According to WC, a (11-20)-oriented Ti2CN surface (R-3m) (7.5 Å film) has a work function φ of 3.35 eV.
At the SCAN level, a (110)-oriented surface of SrB6 (strontium boride) (Pm-3m) (8.9 Å film) shows a work function φ of 4.95 eV. In experiments on SrB6 (Pm-3m), the work function is 2.67 eV (thermionic emitter).
At the PBE level, the (11-20) surface of WSiC2 (P3m1) (9.3 Å film) shows a work function φ of 4.54 eV.
At the PBE+SOC level, a two-dimensional crystal of PtTe (R-3m) (3 layers) shows a work function φ of 4.48 eV.
At the PBEsol level, the (11-20) surface of GeBiTe2 (R-3m) (4.1 Å film) shows a work function φ of 4.17 eV.
According to PBEsol, a two-dimensional crystal of CoSO (P3m1) (2 layers) (remark: doubtful) has a work function φ of 5.53 eV.
At the WC level, a (001)-oriented rocksalt germanium carbide surface (19.5 Å film) shows a work function φ of 4.52 eV.
At the WC level, a (100)-oriented RuCuAl4 surface (P4/nmm) (4.1 Å film) shows a work function φ of 4.25 eV.
According to PBE, a (010)-oriented h-TiAl2 surface (18.1 Å film) has a work function φ of 4.26 eV.
At the PBE level, a (001)-oriented AlW2 surface (Fmmm) (19.6 Å film) shows a work function φ of 5.56 eV.
According to PBE, a (10-10)-oriented surface of MgSiN2 (magnesium silicon nitride) (R-3m) (6.5 Å film) has a work function φ of 4.64 eV.
According to PBEsol, a (10-10)-oriented TaSiC2 surface (P63mc) (5.6 Å film) has a work function φ of 3.92 eV.